| Compound | Case | Functional | Remark | Shortest Ti-N bond distance [Å] | Maximum Ti–N bond length [Å] | Surface–adsorbate Ti–Cl bond length [Å] |
|---|---|---|---|---|---|---|
| clean TiN(100) slab | surface Ti atom (bonded to 5 N, and to Cl of the adsorbate; level with the adsorbate-free surface's top heavy atom; one of 4 alike) beside intact adsorbed GeCl4, adsorption density 0.86 nm⁻² | r2SCAN+rVV10 | partly dissociated, with a bond stretched by over 18% | 2.10 | 2.13 | 2.50 |